## Sr2CaAl2As4 [No. 12]
r2SCAN+rVV10 results
compression modulus: 50 GPa

## Sc4TiPt5 [No. 123]
DFT (r2SCAN) results
compression modulus: 154 GPa

## Ba4Al5 [No. 194]
DFT (r2SCAN) results
compression modulus: 29 GPa

## BaCaAg2Zn2 [No. 164]
DFT (r2SCAN) results
compression modulus: 41 GPa

## CaRh2Sn [Fm-3m]
DFT (r2SCAN) results
compression modulus: 131 GPa

## NaMg2(SO3)2(OH)·H2O [No. 2]
r2SCAN+rVV10 results
compression modulus: 51 GPa

## K3Sb7O9S3 [P63]
DFT (r2SCAN) results
compression modulus: 29 GPa

## Y2CoPtAl4 [No. 38]
DFT (r2SCAN) results
compression modulus: 100 GPa

## Ba(IO3)2 [No. 15]
DFT (r2SCAN) results
compression modulus: 26 GPa

## SrAgGa2Al [No. 119]
DFT (r2SCAN) results
compression modulus: 64 GPa

## Y2CoNi [No. 11]
DFT (r2SCAN) results
compression modulus: 71 GPa

## CoCrO4 [No. 63]
r2SCAN+U results
compression modulus: 79 GPa

## Zr3Mn2Ag [No. 123]
DFT (r2SCAN) results
compression modulus: 89 GPa

## PrRe4Si2 [Cmmm]
DFT (r2SCAN) results
compression modulus: 177 GPa

## Ca2ZrRh3 [No. 65]
DFT (r2SCAN) results
compression modulus: 96 GPa

## Y2Ni4Ga3Si [No. 115]
DFT (r2SCAN) results
compression modulus: 127 GPa

## Pd3Au2B [Immm]
DFT (r2SCAN) results
compression modulus: 160 GPa

## Au2Al [No. 62]
DFT (r2SCAN) results
compression modulus: 136 GPa

## TiVO4 [No. 8]
r2SCAN+U results
compression modulus: 175 GPa

## Mg5TiPt6 [No. 71]
DFT (r2SCAN) results
compression modulus: 146 GPa

## ZnIn2Ga8 [No. 123]
DFT (r2SCAN) results
compression modulus: 49 GPa

## Ti3TaSn2 [No. 164]
DFT (r2SCAN) results
compression modulus: 128 GPa

## Ta6MoCr [No. 139]
DFT (r2SCAN) results
compression modulus: 195 GPa

## Ni2In-type CaH2 [P63/mmc]
DFT (r2SCAN) results
compression modulus: 50 GPa